First-principles data

We ran r2SCAN meta-GGA on Cu substituting for Ni at the Σ3 (112)[1-10] symmetric tilt grain boundary in CsCl-type NiAl (most stable site, one solute atom per 0.80 nm²) and found that its d_min(Cu-Ni) at the Cu solute is 2.47 Å, its d_min(Cu-Al) at the Cu solute is 2.48 Å and its atomic volume of the Cu solute (Voronoi) is 12.4 Å^3.